Ba2CaTaO6 (C2/m) by DFT (r2SCAN) → O-projected spin moment magnitude from a calculation with spin-orbit coupling 0.17 μB, net spin magnetic moment including spin–orbit interaction 1.00 μB per formula unit
KCu2TeCl8 (P-1) by r2SCAN+rVV10 → Cu-projected spin moment magnitude from a calculation with spin-orbit coupling 0.34 μB
SrNi2Pt3 (P6/mmm) by DFT (r2SCAN) → Ni-projected spin moment magnitude from a calculation with spin-orbit coupling 0.51 μB
NaPb2MnF11 (C2/m) by r2SCAN+U → Mn-projected spin moment magnitude from a calculation with spin-orbit coupling 4.15 μB
K2Mn3Te4 (Ibam) by r2SCAN+rVV10 → Mn-projected spin moment magnitude from a calculation with spin-orbit coupling 4.23 μB
Ni6IrPt (P4/mmm) by DFT (r2SCAN) → Ni-projected spin moment magnitude from a calculation with spin-orbit coupling 0.92 μB, Ir-projected spin moment magnitude from a calculation with spin-orbit coupling 0.80 μB, Pt-projected spin moment magnitude from a calculation with spin-orbit coupling 0.30 μB, net spin magnetic moment including spin–orbit interaction 6.25 μB per formula unit
Fe2Rh3Pt2 (Cmmm) by DFT (r2SCAN) → Fe-projected spin moment magnitude from a calculation with spin-orbit coupling 3.27 μB, Pt-projected spin moment magnitude from a calculation with spin-orbit coupling 0.23 μB
MgRhPuO6 (P-31c) by DFT (r2SCAN) → Pu-projected spin moment magnitude from a calculation with spin-orbit coupling 1.16 μB